Calculated properties

formula, symmetry, case, expt., method, remark, result
ZrO2, Pca21, -, "ZrO2 (monoclinic, P21/c): shear modulus = 96.5 GPa; ZrO2 (phase not stated): Young's modulus = 200 GPa (structural ceramic)", r²SCAN+rVV10, -, modulus of elasticity in shear 110 GPa; Young's modulus E 280 GPa
strontium orthoplumbate, "Pbam, #55", -, -, r2SCAN, without LO-TO splitting, highest-frequency Γ mode without LO–TO splitting 533 cm-1
Li11FeW7O28, "Cm, #8", -, -, r²SCAN+U, -, "MFP above which phonons contribute half of κL at room temperature from the Boltzmann transport equation with r²SCAN+U 28.5 nm; four-phonon contribution to the total scattering rate of heat-carrying phonons at room temperature (BTE, r2SCAN+U) 12.4 %"
Mg4CdTe5, R3m, (11-26) surface, -, r2SCAN, perhaps lowered by a distortion, surface energy σ 0.52 J/m2